Computed values

r2SCAN+rVV10 gives CuZn2AlSe4 (space group I-42m) a particle elongation (Gibbs–Wulff construction) of 1.05, a flatness of the minimum-surface-energy crystal shape of 1, a proportion of the equilibrium particle surface occupied by the dominant facet type of 48 %, a Wulff-averaged surface energy of 0.63 J/m2, an energy of formation for a particle 5 nanometres in size of -0.673 eV per atom and a sphericity Ψ of the equilibrium particle shape of 0.933. r2SCAN+rVV10 predicts that Co2TaTe2 (space group Pnma) has a density of 9.31 g/cc, an energy relative to competing phases of 52 meV/atom, an atomisation energy per atom of 4.92 eV per atom and an electronic density of states at the Fermi level N(E_F) of 0.29 per eV per atom. r²SCAN predicts that a (11-1) slab of La4Nd4O7S4 (space group Cm, no. 8) (remark: may be polar) has an E_surf of 0.7 J/m2. RPBE predicts that a (001) slab of ScGeSe (space group P4/nmm, no. 129) has a H adsorption energy (RPBE) of 0.43 eV, an E_ads of OH (RPBE) of -0.09 eV and a DFT-RPBE adsorption energy of atomic hydrogen minus that of OH of 0.52 eV. RPBE predicts that Li3Cu13 (space group Amm2, no. 38) (remark: relaxed again to a volume 9% larger than its try's) has a H adsorption energy (RPBE) of -0.28 eV. r²SCAN predicts that Mg6TiO8 (space group Fm-3m, no. 225) has a self-trapped hole level depth of 1.93 eV and a STH binding energy of 0.578 eV. r2SCAN+rVV10 gives NaTb3Se4 (space group Pm-3m, no. 221) (remark: 4f moments left out) a net spin moment of 0.0 μB per atom. HSE06 predicts that AgAl3As2Te2 (space group P-4m2, no. 115) has a computed VBM–CBM gap of 1.5 eV. r²SCAN gives InAl3Sb4 (space group P-43m) an E_f of -0.3 eV per atom. r²SCAN predicts that the (110) surface of Ag7Cr8Hf8SnS32 (space group Fmm2) has an E_surf of 0.6 J/m2. r2SCAN+rVV10, against HSE06's band edges gives a vanadium-on-Bi substitution in Bi4As2Se3 (space group P-3m1, no. 164) a donor depth below E_c of 0.47 eV, a defect acceptor level above the valence band edge of 0.43 eV and a deepest defect level measured from the nearest band edge of 0.19 eV. HSE06 gives tricalcium uranate (space group R-3, no. 148) a computed E_g^dir of 4.24 eV, a computed E_g^SOC of 3.87 eV, a density of 4.96 g/cc and an energy relative to competing phases of -48 meV/atom.